Computed values

| Compound | Symmetry | Case | expt. | Functional | Remark | Result |
|---|---|---|---|---|---|---|
| BaSb2Al2O7 | R32 | - | - | DFT (PBEsol) | - | lowest optical phonon at the zone centre (negative if imaginary) 43.74 cm⁻¹; mean electronic relative permittivity 3.525; long-wavelength refractive index (mean over directions) 1.877; birefringence (extraordinary less ordinary index) -0.121 |
| 15R-ZnS | R3m | +3% biaxial strain in the (0001) plane | ZnS (sphalerite, F-43m): band gap 3.8 eV (p-type) | HSE06 hybrid DFT | doubtful: a label or description may not fit the structure that was computed | calculated band gap 3.16 eV |
| PbMgSnHgTe$_{4}$ | P2/m, No. 10 | - | - | r2SCAN+SOC | - | volume 30.5 Å³ per atom |
| ScY2AlN4 | P2/m | - | - | DFT (PBEsol) | - | shear modulus (Hill average) 117.6 GPa; Young's modulus (Hill average) 292.1 GPa; Poisson's ratio (Hill average) 0.242; longitudinal speed of sound in a polycrystal 8.111 km/s; transverse speed of sound in a polycrystal 4.730 km/s |